According to DFT-PBE, the (100) surface of PdNiSi2 (Pmn21) (8.5 Å film) has a density of states within about 0.2 eV of the Fermi energy of 0.411 states/eV per atom.

At the DFT (r2SCAN) level, a (010)-oriented surface of orthorhombic Cd2O4Si (Pbam, No. 55) (4.9 Å film) shows an E_surf of 1.5 J/m^2.

At the DFT-PBE level, a (11-20)-oriented surface of trigonal CoFeNi (P3m1, No. 156) (5.0 Å film) shows a mean distance to the closest neighbouring atom of 2.399 Å, a z_max − z_min of the slab's atomic positions of 3.733 Å and a shortest interatomic distance d_min of 2.377 Å.

At the PET-OMat-S (machine-learned potential) level, Rb substituting for K in KNaMg2F6 (P4/mmm) (1 in 4) shows a substitutional energy of 0.2 eV.

At the DFT-PBEsol level, a (0001)-oriented surface of corundum-type In2O3 (R-3c, No. 167) (9.7 Å film) shows a mean distance to the closest neighbouring atom of 2.078 Å, a z_max − z_min of the slab's atomic positions of 7.356 Å and a shortest interatomic distance d_min of 1.989 Å.

According to DFT (LDA), tetragonal AlGa2N4Sc (P-42m, No. 111) has a computed largest eigenvalue gap in the neighborhood of the Fermi level of 2.667 eV and a computed energy of the lowest unoccupied state relative to the highest occupied state of 2.667 eV.

According to DFT-PBE, a (0001)-oriented surface of geikielite (MgO3Ti) (4.6 Å film) (remark: doubtful: it includes the strain energy of another functional's geometry) has an E_surf of 1.1 J/m^2.

According to DFT (LDA), the (11-20) surface of Ga5PAs4 (R3m) (6.0 Å film) has an IP of 5.1 eV.

According to DFT-PBEsol, monoclinic Cd2Mg3O6Zn (Pm, No. 6) has a heat of formation of -1.9 eV per atom.

According to DFT (r2SCAN), a neutral Bi-on-Sc antisite in a sheet of ScGeBiTe4 (28-atom cell) has a computed largest eigenvalue gap in the neighborhood of the Fermi level of 1.205 eV and a computed energy of the lowest unoccupied state relative to the highest occupied state of 1.205 eV.

At the DFT-PBE level, the (001) surface of rock-salt ZrC (Fm-3m) (14.1 Å film) shows an E_surf of 1.6 J/m^2. Experiment gives ZrC (Fm-3m) a mean surface energy of 0.9 J/m².

At the r2SCAN+rVV10 level, Sb2Se3 (Pnma) (remark: doubtful: it includes the strain energy of another functional's geometry) shows a heat of formation of -0.3 eV per atom. As measured, it has a formation enthalpy of -127.6 kJ/mol, or -0.2645 eV/atom (orthorhombic, 298 K).

According to DFT (r2SCAN), a (110)-oriented surface of antifluorite Mg2Sn (Fm-3m, No. 225) (7.1 Å film) has a computed band gap of 0.0 eV. In experiments on bulk Mg2Sn (C1, Fm-3m), the band gap is 0.33 eV.

At the optB88-vdW level, a (110)-oriented surface of tiemannite (HgSe) (13.1 Å film) shows a conduction band minimum below the vacuum level of 5.3 eV.

At the DFT-PBEsol level, monoclinic C3Li2N3NaO3 (Cm, No. 8) (remark: doubtful) shows a directionally averaged hole effective mass (harmonic mean) of 2.450 m_0.

According to PBE+D3(BJ), HfZrCl8 (P2) has an average distance from Zr to its 6 nearest neighbors of 2.503 Å.